crystal; symmetry; system; theory; remark; isotropic ⁷⁵As hyperfine coupling a [MHz]; axial ⁷⁵As hyperfine coupling b (A∥ = a + 2b) [MHz]
zinc-blende AsGa; F-43m; platinum replacing gallium, charge 0, spin 3/2, about Td symmetry, nucleus: As with 4 Ga at 2.45 to 2.46 Å, 6.18 Å from the atom with the most spin, mean of 12 alike; DD-PBE0 on HSE06 geometries; "the ground state is unsure; the isotropic part lacks core polarization"; 14.4; 3.86